DFT results

Y6ReO12 (space group R-3)
functional: r²SCAN shifted to the HSE06 gap
n_o(589 nm): 2.09
index of refraction along c at a wavelength of 589 nm: 2.06

BaAg2S2 (space group I41/amd)
functional: r²SCAN+rVV10 shifted to the HSE06 gap
n_o(589 nm): 2.46
index of refraction along c at a wavelength of 589 nm: 2.50

C17H17BrN2 (space group P-1)
functional: r²SCAN+rVV10 shifted to the HSE06 gap
real part of the refractive index at 589 nm with the electric field 32° off the a axis: 1.77
refractive index at 589 nm for light polarized at 38° to b: 1.86
refractive index n for 589 nm light polarised at 14° to the c axis: 1.88

Li3PbF7 (space group Cm)
functional: r²SCAN shifted to the HSE06 gap
real part of the refractive index at 589 nm with the electric field 8° off the a axis: 1.52
index of refraction for b-polarized light (589 nm): 1.54
refractive index at 589 nm for light polarized nearly perpendicular to the ab plane: 1.56

K3Bi2PuTe6 (space group C2/m)
functional: r²SCAN+rVV10 shifted to the HSE06 gap
index of refraction at 589 nm for light polarized perpendicular to the ab-plane: 2.72
index of refraction for b-polarized light (589 nm): 3.07
n_a(589 nm): 3.09

Sr2Mg2GeSi (space group P-6m2)
functional: r²SCAN shifted to the HSE06 gap
n_o(589 nm): 4.08
index of refraction along c at a wavelength of 589 nm: 2.28

gadolinium pyrosilicate (space group P21/c)
functional: r²SCAN shifted to the HSE06 gap
real part of the refractive index at 589 nm with the electric field 9° off the a axis: 1.72
refractive index at 589 nm for light polarized nearly perpendicular to the ab plane: 1.77
index of refraction for b-polarized light (589 nm): 1.77

HgC3NH4Cl2 (space group P-1)
functional: r²SCAN+rVV10 shifted to the HSE06 gap
real part of the refractive index at 589 nm with the electric field 10° off the a axis: 1.81
refractive index at 589 nm for light polarized at 31° to b: 1.83
refractive index n for 589 nm light polarised at 25° to the c axis: 1.98